Computed values

## Cu2Co3O5 (P-3m1)
r2SCAN+U results
remark: the magnetic order is undecided
largest atomic magnetic moment: 2.32 μ_B
magnetisation μ_0M: 0.57 T
spin polarization ratio at the Fermi energy (absolute value): 100 %
energy change from FM to the most stable non-FM ordering: 0.0 meV per magnetic atom

## Th2Mn3Al (R-3m)
DFT-r2SCAN results
V/N: 20.7 A^3/atom

## PdP2S4 (P21/c), spin-unpolarized
r2SCAN+rVV10 results
calculated minimum direct energy gap: 1.06 eV

## YFeSi (P4/nmm)
linear response in PBEsol results
electron-phonon coupling constant: 0.40

## NiZrF6 (R-3)
r2SCAN+U results
net spin moment: 0.00 μB per atom

## SrLaCuN2 (Cmmm)
DFT-r2SCAN results
V/N: 17.8 A^3/atom

## Ag2GeS3 (Cmc21)
DFT-r2SCAN results
bulk modulus B: 56 GPa

## Rb3Cu2O5 (Cmcm)
r2SCAN+U results
modulus of rigidity: 10 GPa
Young's modulus of elasticity: 27 GPa

## BaHgSnTe4 (I222)
r2SCAN+rVV10 results
density ρ: 6.16 g cm⁻³
formation energy ΔE_cp relative to the most competing phases: 22 meV/atom
E_coh: 3.06 eV/atom

## ordered GaTe0.5Se0.5 (R3m)
r2SCAN+rVV10 results
ΔH_f: -0.51 eV/atom

## MoGe3P5 (P-3m1)
r2SCAN+rVV10 results
net spin moment: 0.00 μB per atom

## RbCuCoO2 (R3m)
r2SCAN+U results
net spin moment: 0.00 μB per atom